| formula | theory | remark | free-atom-referenced adsorption energy once the atom has entered or restructured the surface [eV] |
|---|---|---|---|
| isolated Re adatom on F-passivated Si(111) with one F per top-layer Si atom | r2SCAN+rVV10 | this method missed its lab check on metal adatoms; may depend on the cell and k-mesh; an idealized termination; one such structure, met by chance | -4.799 |
| single Mo atom adsorbed on Au(111) at a biaxial strain of −3% | r2SCAN+rVV10 | this method missed its lab check on metal adatoms; one such structure, met by chance | -3.676 |